uncovered (110) surface of TiO2 in the rutile structure, reaction Ti* + 4 CF3COOH(g) → Ti vacancy holding 4 H + Ti(CF3COO)4(g) at a top Ti atom (originally bonded to 5 O), 1.15 nm² supercell | ωB97M-V//r2SCAN+rVV10 (remark: r2SCAN+rVV10 missed its lab check on which materials etch; sensitive to the slab's thickness) | overall reaction energy, normalised to the number of atoms removed -0.88 eV
dicobalt hexacarbonyl tert-butylacetylene adsorbed on bare NiSi(010), in the setting Pnma, whose b is the shortest axis, intact molecule, surface coverage 0.44 nm^-2 | rev-vdW-DF2 (remark: not checked against measurements; partly dissociated, with a bond stretched by over 18%; the thin slab distorts; the surface is metastable, as it has a lower form; a bond of the surface opens) | E_ads (negative for stable adsorption) -2.78 eV